Calculated properties

Sb2POBr in P4/nmm
functional: SevenNet-0 (machine-learned potential)
formation energy per atom: -0.6 eV atom⁻¹